bcc W symmetric tilt GB (Σ57, rotation axis [1-10], GB plane (774)) / r²SCAN / maximum interstitial hole radius (hole center to nearest nucleus): 2.16 Å
asymmetric Σ5 (430)/(100) [001] tilt boundary in fcc rhodium / r²SCAN / maximum interstitial hole radius (hole center to nearest nucleus): 2.15 Å